DFT results

Task: estimate the r2SCAN molecular dynamics result for one impact of a neutral 50 eV Ar atom on α-quartz SiO2(0001) with 9.7 geminal silanols per nm² after 9.7 OH per nm² were exchanged for F (incident along the normal, aimed at a point 0.1 Å from the highest Si atom, on a line that passes 0.91 Å from F 1.3 Å above the top and 0.10 Å from Si at the top, slab at 0 K, depths below the host's highest atom, negative above it) (remark: one trajectory, not a mean).
Answer: gain in potential energy (at 307.5 fs) 18.21 eV and gain in potential energy (at 347.8 fs) 17.19 eV

Task: estimate the DD-PBE0 on HSE06 geometries result for a nearest-neighbor Ca_Hf–Nb_Hf pair in monoclinic HfO2 (P21/c, #14) (charge -2, spin 1/2, about C1 symmetry, nucleus: O with 1 Nb at 2.03 Å and 2 Hf at 2.06 to 2.11 Å, 2.03 Å from the atom with the most spin) (remark: the sign means little, as η is near 1).
Answer: quadrupole coupling eQVzz/h of ¹⁷O 1.60 MHz

Q: What does r2SCAN+rVV10 on r2SCAN geometries give for the recoil ejection of Ti from the surface of initially bare TiN(100), then modified (N replaced by 3 F: 2.8 per nm²) (kick along the outward normal to the Ti atom, which has 1 Ti-N and 4 Ti-F bonds to the surface and lies 0.20 Å below the highest atom, 0.71 nm² cell at 0 K) (remark: not checked against measurements; the free atom's calculated spin isn't the real one's)?
A: The frozen-atom removal energy (to take neutral Ti far away with every atom frozen) is 10.94 eV.

Q: What does HSE06 hybrid DFT give for the Ni_Al defect in alpha-Al2O3 (R-3c, #167) (charge 0, spin 1/2, about C1 symmetry, nucleus: O with 3 Al at 1.88 to 2.00 Å and 1 Ni at 1.89 Å, 1.89 Å from the atom with the most spin)?
A: The net p spin on the atom (in its PAW sphere) is -0.035 electrons.

Q: What does r2SCAN on HSE06 geometries give for Ir on Ti's site in rutile TiO2 (P42/mnm) (charge 0, spin 1/2, about C2h symmetry, nucleus: O with 2 Ti at 1.95 to 1.97 Å and 1 Ir at 1.98 Å, 1.98 Å from the atom with the most spin, mean of 2 alike) (remark: in a test radical the isotropic part was over 25% off the all-electron value)?
A: The isotropic ¹⁷O hyperfine coupling a is -9.16 MHz and the axial ¹⁷O hyperfine coupling b (A∥ = a + 2b) is -11.4 MHz.

Q: What does r2SCAN meta-GGA give for a Ga atom (bonded to 5 O; 2.29 Å from the defect) at interstitial H (charge -1; as a hydroxyl; nearest metals Ga at 2.3 Å, Ga at 2.6 Å, Ga at 2.7 Å, Zn at 3.0 Å and Ga at 3.2 Å) in amorphous Ga-Zn-O with Ga:Zn = 5:1 (remark: such values missed their lab check; a learned potential made the glass; metals trap two of the electrons; includes a lasting rearrangement of the glass)?
A: The quadrupole coupling C_Q of ⁷¹Ga is 9.8 MHz and the field-gradient asymmetry η is 0.48.

Task: estimate the r2SCAN with a full core hole result for an O atom (neighbours Ga at 1.83 Å (which has 4 O), Ga at 1.89 Å (6 O), Ga at 2.07 Å (5 O)) in amorphous Ga2O3 (a-Ga2O3) (defect-free, quenched sample 7, 1 eV broadening, energy scale calibrated to ZnO's measured peak) (remark: such values missed their lab check; a learned potential made the glass).
Answer: onset of the O K-edge absorption (where the cross-section reaches 0.25 Mb) 532.25 eV, centroid of the O K-edge absorption (over 528 to 548 eV) 538.94 eV, peak energy of the O K-edge absorption (1st of 3 peaks) 534.1 eV, peak energy of the O K-edge absorption (2nd of 3 peaks) 539.5 eV and peak energy of the O K-edge absorption (3rd of 3 peaks) 546.4 eV

Q: What does GGA-PBEsol give for the band of the antisymmetric Al-C stretch of CH3 bonded to Al (one mode per cell) at the reacting site after the step Si-H* + AlMe3 → Si-AlMe2* + CH4 on H-terminated Si(100)-(2×1) (one H per dimer atom) (1.2 nm² cell) (remark: not checked against measurements; the product may have lower forms)?
A: The infrared intensity (per cell, field normal to the surface) is 0.6 km/mol.

Q: What does optB88-vdW//rev-vdW-DF2 give for the reaction RuOF4* → RuF4* + O* on Ru(0001) precovered with 11.8 H per nm² (1.02 nm² cell) (remark: the same calculation in rev-vdW-DF2 missed its lab check on clean surfaces' barriers)?
A: The activation barrier from the adsorbed reactant is 0.34 eV, the energy of the transition state relative to the gas-phase reactant is -2.78 eV and the energy of the transition state less that on the clean surface, both relative to the gas is 1.86 eV.

Q: What does r2SCAN+rVV10 on rescaled rev-vdW-DF2 geometries give for Ni substituting for one Mo atom at a depth of 5.2 Å in Mo(111) (remark: the same calculation in rev-vdW-DF2 missed its lab check on pure metals)?
A: The substitution energy (Ni taken from ferromagnetic solid Ni, Mo returned to solid Mo) is 1.20 eV.

Task: estimate the r2SCAN meta-GGA result for an O atom (bonded to 2 In and 2 Zn; 3.12 Å from the defect) at an O vacancy (charge +2; the missing O was bonded to 2 In and 2 Zn; nearest metals In at 2.2 Å, Zn at 2.2 Å, In at 2.4 Å, Zn at 2.5 Å and Zn at 3.2 Å) in amorphous In-Zn oxide (In:Zn = 1:5) (remark: not checked against measurements; a learned potential made the glass; the structure isn't a minimum in HSE06; without the cell's charged background, about 0.2 eV higher per unit of positive charge; with the core hole its sign may differ).
Answer: initial-state O 1s binding-energy shift (relative to its element's mean in the defect-free film) 0.61 eV and initial-state O 1s binding-energy shift (relative to the same atom without the defect) 0.09 eV

Task: estimate the DD-r2SCAN result for the Li_Mg defect in periclase (MgO) (net spin 1 μB at charge 0 and 0 μB at charge -1).
Answer: mass-weighted displacement ΔQ between the charge states (0/-1) 1.54 amu^½ Å and largest displacement of an atom between the charge states (0/-1) 0.22 Å

Task: estimate the HSE06 hybrid DFT result for a nearest-neighbor Be_Si–H_i pair in 4H-SiC (4H polytype, charge 0, spin 1/2, on the quasi-cubic site of Si, about C1 symmetry, nucleus: Si with 4 C at 1.87 to 1.90 Å, 1.87 Å from the atom with the most spin) (remark: the isotropic part lacks core polarization).
Answer: isotropic ²⁹Si hyperfine coupling a 18.4 MHz and axial ²⁹Si hyperfine coupling b (A∥ = a + 2b) -1.23 MHz

Q: What does RPBE-D3//r2SCAN+rVV10 give for Sn(NMe2)4 adsorbed on hydroxylated wurtzite ZnO(10-10), with 3.0 terminal OH, 3.0 bridging OH and 3.0 H2O per nm² (coverage 0.75 per nm², reacted: SnC8H25N4 (with H from the surface, on O)) (remark: not checked against measurements; other products may be lower)?
A: The reactive adsorption energy from the gas (negative if exothermic) is -1.33 eV.

Task: estimate the DD-PBE0 result for the N-for-O substitution in amorphous Ga-Zn oxide with 1 Ga to every 1 Zn (at an O site originally bonded to Ga at 1.85 Å, Ga at 1.89 Å, Zn at 2.12 Å, Zn at 2.25 Å) (remark: a learned potential made the glass; not checked against measurements, and a related check on crystals missed; a single hole may be bound too weakly; one site in one model).
Answer: effective correlation energy U 0.54 eV